DFT results

| crystal | symmetry | case | method | result |
|---|---|---|---|---|
| NbSeS | R-3m | - | rev-vdW-DF2 | mean density of states in a window of roughly ±0.4 eV centred on EF 0.528 states/eV per atom |
| FePd5Sb | P4/mmm | -1.5% strain applied along the [110] axis | DFT (PBEsol) | mean density of states in a window of roughly ±0.4 eV centred on EF 0.541 states/eV per atom; maximum local spin moment 3.408 μ_B; energy relative to the unstrained structure 2.028 meV atom⁻¹; uniaxial stress (+ tensile, − compressive) -2.745 GPa |
| NaAgF3 | Pm-3m | - | DFT (PBEsol) | mean density of states in a window of roughly ±0.4 eV centred on EF 0.255 states/eV per atom; G_VRH 12.72 GPa; Young's modulus (Voigt–Reuss–Hill average) 35.97 GPa; largest normal-mode wavenumber at the simulation cell's Brillouin-zone center 488.3 cm^-1; isotropic Poisson ratio (VRH) 0.414; longitudinal wave velocity of the polycrystalline aggregate 4.647 km s⁻¹ |
| MoMn3Pd12 | P4/mmm | - | v2-sregTM | mean density of states in a window of roughly ±0.4 eV centred on EF 0.793 states/eV per atom; spin polarization ratio near the Fermi energy 6.63 %; maximum local spin moment 4.011 μ_B |
| ordered Hf0.5Ti0.5Nb0.5Ta0.5C2 | P-1 | ε_biax = -1.6% in the (100) plane | BEEF-vdW | mean density of states in a window of roughly ±0.4 eV centred on EF 0.291 states/eV per atom |
| Cu2C3S3 | P-1 | - | hybrid DFT (HSE06) | mean density of states in a window of roughly ±0.4 eV centred on EF 0.110 states/eV per atom |
| GeSi9C2 | P3m1 | on the lattice of SnSi9C2 | hybrid DFT (HSE06) | mean density of states in a window of roughly ±0.4 eV centred on EF 0.066 states/eV per atom |
| MoGa2 | P6_222 | ε_biax = +1.5% in the (0001) plane | DFT (r2SCAN) | mean density of states in a window of roughly ±0.4 eV centred on EF 0.383 states/eV per atom; energy relative to the unstrained structure 7.771 meV atom⁻¹; average in-plane normal stress (+ tensile, − compressive) 4.732 GPa |